{"formula": "RbInO2", "sg": "R-3m", "xc": "G0W0 with spin-orbit coupling", "calculated bandgap [eV]": 4.10}